Calculated properties

crystal & space group & case & theory & remark & surface formation energy [J/m²] \\
\hline
La5Mo2O12 & C2/m & (001) surface & r2SCAN & may be polar & 1.13 \\
Ta$_3$V$_7$Si$_6$ (1 1 $\bar{1}$) surface & Cm & - & r2SCAN & - & 2.38 \\
Cu$_2$HgSnSe$_3$S (0 1 0) surface & Cm & - & r2SCAN & - & 0.40 \\
CaPo (calcium polonide) & Fm$\bar{3}$m & (1 0 0) slab & r2SCAN+rVV10 & - & 0.42 \\
CuAu$_6$In$_2$ (1 1 0) surface & P4$_2$/mnm & - & r2SCAN & - & 0.85 \\
LiRh$_3$Zn$_4$ (1 1 6) surface & I4/mmm & - & r2SCAN & - & 1.66 \\
Au$_7$Hg (1 1 1) surface & Fm$\bar{3}$m & - & r2SCAN+rVV10 & - & 1.08 \\
MnVTe$_3$ (2$\bar{1}$$\bar{1}$3) surface & R$\bar{3}$ & - & r2SCAN+rVV10 & - & 0.60 \\
Ti$_6$PtSb (2 1 0) surface & Pm$\bar{3}$ & - & r2SCAN & - & 1.90 \\
Bi$_2$AlS$_4$Br (1 0 0) surface & Pm & - & r2SCAN+D4 & - & 0.29 \\
Mg$_2$PtGe (0001) surface & P6$_3$/mmc & - & r2SCAN & - & 0.91 \\
Ca$_3$Pt$_4$Cd$_8$ (1 1 1) surface & Fm$\bar{3}$m & - & r2SCAN & - & 0.83 \\